Calculated properties

- 4H-SiC (P63mc), interstitial Pt, 4H polytype, charge -1, spin 1/2, about C1 symmetry, nucleus: Si with 4 C at 1.84 to 1.89 Å, 2.98 Å from the atom with the most spin: DD-PBE0 on HSE06 geometries (remark: rough, as it's sensitive to the k-mesh; the isotropic part lacks core polarization) ²⁹Si isotropic hyperfine coupling constant -21.4 MHz, anisotropic ²⁹Si hyperfine constant b (A∥ = a + 2b) -1.58 MHz